Calculated properties

| Compound | Symmetry | Case | Functional | Remark | Result |
|---|---|---|---|---|---|
| NbC | Fm$\bar{3}$m | migration of the nickel interstitial | r²SCAN | - | Bader charge of Ni (at the transition state) -0.08 e; magnetic moment of Ni (at the transition state) 0 μB; relaxation volume (at the transition state) 16.6 Å³; shortest Ni-C distance (at the transition state) 1.82 Å; shortest Ni-Nb distance (at the transition state) 2.13 Å |
| bare (010) surface of NiSi (space group Pnma, b < a and b < c) | - | surface Ni atom (bonded to 4 Si, and to N of the adsorbate; 0.2 Å above the adsorbate-free surface's top heavy atom; one of 2 alike) beside intact adsorbed Sn(NMe2)4, coverage 0.44 per nm² | r²SCAN on r²SCAN+rVV10 geometries | the thin slab distorts; the surface is metastable, as it has a lower form; at best metastable, as a reacted form is lower | Bader charge of Ni (ground state) -0.28 e; Bader charge of Ni (with the core hole, counting its charge) 0.04 e |